First-principles data

AgBiW2O8 (space group C2/m), neutral O interstitial, 24-atom cell, from the pure elements; HSE06 (remark: doubtful: it includes the strain energy of another functional's geometry); formation energy 1.5 eV